First-principles data

Neutral V(Ga) (next to 3 Pd, 2 Rh and 6 Ti) in Ti2RhPdGa2 intermetallic (P-6m2) (36-atom supercell) was studied in DFT (r2SCAN), where its DOS near E_F (about ±0.4 eV) equals 0.583 states/eV per atom.
K2TlInAu4I8 (P222) was studied in MGGAC, where its hole effective mass (harmonic mean over directions) equals 1.234 m_e.
Re3Cl8F (Cm) (two widely spaced dopants) was studied in hybrid DFT (HSE06) (remark: doubtful: it includes the strain energy of another functional's geometry), where its pair interaction energy (negative = attractive) equals -0.419 eV.
Sc(Fe) (next to 4 Al and 4 Fe) in D03 triiron aluminide (on 1 of 24 sublattice sites) was studied in SevenNet-0 (machine-learned potential), where its energy of substitution equals 0.43 eV.
Within r²SCAN+rVV10, a (110)-oriented surface of vanadium tin sulfide VSnS4 (Imma) (9.8 Å thick layer) is found to have a DOS near E_F (about ±0.2 eV) of 0.212 states/eV per atom and a largest atomic spin magnetic moment of 1.385 μ_B.
Bi(Si) in tetragonal iron disilicide (on 1 of 16 sublattice sites) was studied in SevenNet-0 (machine-learned potential), where its energy of substitution equals 2.82 eV.
YMnCo4 intermetallic (F-43m) was studied in HISS, where its DOS near E_F (about ±0.4 eV) equals 0.291 states/eV per atom, its spin polarisation near the Fermi level equals 3.67 % and its largest atomic spin magnetic moment equals 4.265 μ_B.
Within DFT-PBEsol, a (100)-oriented surface of lanthanum indium telluride La4InTe3 (I4/mmm) (9.6 Å thick layer) is found to have an E_surf of 0.56 J/m².
A (010)-oriented surface of bismuth gallium oxide BiGaO3 (Pmc21) (5.9 Å thick layer) was studied in hybrid DFT (HSE06), where its ionization energy equals 5.84 eV.
Within DFT-PBEsol, a (100)-oriented surface of titanium vanadium germanide TiVGe (Pnma) (6.6 Å thick layer) (remark: doubtful: the cells may be in different spin or electronic states, so their differences needn't come from the stated change) is found to have a magnetic moment of 0.26 μB per atom.
A neutral As-on-Hg antisite in HgSnAs2 (I-42d) (32-atom cell, from the pure elements) was studied in hybrid DFT (HSE06) (remark: doubtful: it includes the strain energy of another functional's geometry), where its formation energy equals 1.77 eV.
Within DFT-PBEsol, the calcium ruthenium silicide Ca2RuSi2 (C2/m) is found to have a compression modulus of 69 GPa.
As(Se) in SiSSe (Cmmm) (on 1 of 16 sublattice sites) was studied in rVV10, where its net spin magnetic moment per cell equals 1 μ_B and its largest atomic spin magnetic moment equals 0.373 μ_B.
the scandium iridium oxide Sc6IrO12 (R-3) was studied in DFT-PBEsol, where its largest atomic spin magnetic moment equals 1.268 μ_B.
SrCa3Ag8Al8 (I4mm) was studied in PET-MAD-S 1.6 (machine-learned potential), where its polycrystalline shear modulus in the Voigt-Reuss-Hill approximation equals 18.90 GPa, its VRH-averaged elastic modulus E equals 51.57 GPa, its highest Gamma-point phonon wavenumber of the calculated cell equals 285.9 1/cm, its mixing energy relative to SrAg2Al2 and CaAg2Al2 in the P4/nmm structure equals 2.455 meV/atom, its Poisson's ratio (Hill) equals 0.364 and its polycrystalline P-wave velocity equals 4.179 km s⁻¹.
Within PET-MAD-S 1.6 (machine-learned potential), the indium palladium bismuth antimonide InPd4Bi2Sb (Imm2) is found to have a compression modulus of 92 GPa.
A (100)-oriented surface of titanium cobalt germanide TiCo4Ge6 (I-42m) (9.1 Å thick layer) was studied in DFT (r2SCAN), where its E_surf equals 1.58 J/m².
S(Cl) in a sheet of TlRuOCl4 (on 1 of 16 sublattice sites) was studied in HISS (remark: doubtful), where its workfunction equals 7.32 eV.
Within hybrid DFT (HSE06), HfTiSi2O8 (C222) is found to have a lattice constant a of 5.161 Å, a unit cell dimension b of 9.513 Å and a c-axis length of 5.169 Å.
Within r²SCAN+D4, a (100)-oriented Hg3STe2 surface (Imm2) (4.5 Å thick layer) is found to have an electron affinity χ of 3.79 eV.
Within DFT-PBEsol, Cd substituting for Zn in Sc4Zn (I4/mmm) (1 in 5) is found to have an energy of substitution of 0.23 eV.
PtPd2Au intermetallic (C2/m) was studied in EAM (force field), where its lowest Γ-point phonon frequency excluding acoustic modes (imaginary reported as negative) equals 42.82 1/cm.
Within DFT (r2SCAN), a (001)-oriented surface of CaGaAl2 intermetallic (Pnma) (11.3 Å thick layer) is found to have a mean nearest-neighbour distance of 2.685 Å, a slab thickness d between the centres of the outermost atoms of 9.467 Å and a shortest nearest-neighbor distance of 2.510 Å.
Within DFT (r2SCAN), a neutral As-on-P antisite in Hf2AsP (P63/mmc) (32-atom cell) is found to have a mean outward NN displacement Δr around the defect of 0.071 Å and a maximum host-atom displacement of 0.073 Å.